Computed values

| crystal | method | remark | W_sep [J/m^2] |
|---|---|---|---|
| Fm-3m Au(111) on C2/c Bi2Ti4O11(201) | r²SCAN+rVV10 | this method failed a lab check: work of separation | 0.628 |